First-principles data

With PBE0@PBE, we obtain for the (100) facet of HfO₂ [P4₂/nmc, No. 137] (10.7-Å-thick slab) an electron affinity χ of 1.00 eV. Measurements on HfO2 (phase not stated) find an electron affinity of 2.5 eV.